Calculated properties

1. amorphous HfO2 with 6.7 OH per nm², reaction O-H* + HfCp2Me2 → O-Hf(C5H5)Me2* + CpH (HfCp2Me2 = bis(cyclopentadienyl)dimethylhafnium), 1.19 nm² cell: optB88-vdW//r2SCAN+rVV10 (remark: r2SCAN+rVV10 missed its lab check on barriers; one patch of a glass that a learned potential made) surface reaction barrier starting from the adsorbed state 1.24 eV, saddle-point energy relative to the isolated reactants -0.09 eV